DFT results

Sn5SSe4 (I4/m, tetragonal) by hybrid DFT (HSE06) (remark: doubtful: it includes the strain energy of another functional's geometry) => formation energy -0.37 eV per atom
Pt7Nb (Fm-3m, cubic) by GFN1-xTB (tight binding) => volume 17.1 Å³ per atom